Calculated properties

crystal	space group	case	experiment	method	remark	result
H4PbAsCl3	R3, No. 146	-	-	PET-MAD-S 1.6+D3(BJ) (machine-learned potential)	-	average volume per atom 20 Å^3/atom
Ti2BN	Cmcm, No. 63	uniaxial strain ε = +3% along [010]	-	r2SCAN	-	density of electronic states g(E) within roughly 0.2 eV on either side of the Fermi level 0.370 states/eV per atom; E_strained − E_unstrained 8.305 meV/atom; uniaxial stress (+ tensile, − compressive) 8.599 GPa
MgAgPS2O2	C2, No. 5	-	-	LAK	-	E_form -1.5 eV/atom
SnCr3	Pm-3n, No. 223	keeping the Cr3Al lattice	-	SevenNet-0 (machine-learned potential)	-	longitudinal wave velocity of the polycrystalline aggregate 7.404 km s⁻¹; aggregate shear-wave velocity V_S 2.567 km s⁻¹; Debye temperature derived from elastic moduli 376.3 K
Ru5NiSi6	C2/m	-2% uniaxial strain along [010]	-	SevenNet-l3i5 (machine-learned potential)	-	average volume per atom 13 Å^3/atom
Ag2BeGeS4	I-42m, No. 121	keeping the BeAg2SnS4 lattice	-	HSE06	-	calculated minimum vertical band gap 1.703 eV
Cu7W	Fm-3m, No. 225	-	-	PBEsol	-	mass per unit volume 10.76 g/cm^3; average distance from each atom to its closest neighbor 2.579 angstrom; lattice constant a 7.293 angstrom; average nearest-neighbor distance at the 12-coordinate Cu site 2.579 angstrom
Mg3Sn4GeO8	Pm	at 3 GPa	-	rev-vdW-DF2	-	average volume per atom 15 Å^3/atom
Ag3Te6BrCl2	P1, No. 1	under 1.5 GPa	-	HSE06	-	calculated bandgap energy 0.0 eV
NiLaLi2	Cmcm, No. 63	keeping the Mg2LaNi lattice	-	PBEsol	-	density of electronic states g(E) within roughly 0.2 eV on either side of the Fermi level 0.838 states/eV per atom
BiSn4Ca2Sb3	Pm, No. 6	-	-	PBEsol	-	average volume per atom 27 Å^3/atom
Al2In3As2Sb3	Cm, No. 8	(001)-plane biaxial strain: +2%, cell clamped out of plane	-	r2SCAN	-	E_strained − E_unstrained 8.945 meV/atom; mean in-plane stress σ_∥ (positive = tensile) 2.298 GPa
CrHf5N6	C2/m, No. 12	-	-	LDA	not the ground state	calculated bandgap energy 0.0 eV
cinnabar-type HgSe	P3221	at 1 GPa	HgSe (F-43m) at ambient pressure: band gap 0.0 eV (zero-gap material)	r2SCAN+D3(BJ)	-	calculated minimum vertical band gap 0.975 eV
MgCdAgInS4	Cm	-	-	r2SCAN	-	shortest Mg nearest-neighbour distance 2.404 angstrom; distance from magnesium to the furthest atom in its first coordination sphere 2.514 angstrom
VWFe	P4/nmm	-	-	LAK	doubtful	magnetization M 0.5 μB per atom